Compound, Symmetry, Case, Theory, Remark, Result
ScHfZn2, Fm-3m, "(110) surface, 6.9 Å film", r2SCAN+SOC, -, work function 4.2 eV
Ta3TiC2Sn2, P3m1, "(11-20) surface, 8.0 Å film", HSEsol+SOC, -, work function 4.1 eV
Nb8Mn, I4/mmm, -, HSE06, doubtful: it includes the strain energy of another functional's geometry, energy of formation 0.2 eV/atom
Nb3Al2C, P4_132, "In_Nb defect, 1 of 12 replaced", PBEsol, -, theoretical gap between filled and empty levels 0.000 eV
B5N4P, I-4, -, PET-OMAD-S (machine-learned potential), -, lowest optical phonon at the zone centre (negative if imaginary) 478.9 cm⁻¹
SrAg4Ge2, Cmmm, "(100) surface, 11.0 Å film", HSE06, doubtful: it includes the strain energy of another functional's geometry, surface energy 0.9 J/m2
Hf3ZrW4Ag4, I4mm, -, PBEsol, -, volume 18 Å³/atom
TiNbSi2As2, P4mm, -, PBEsol, -, density of states within about 0.4 eV of the Fermi level 0.303 states/eV per atom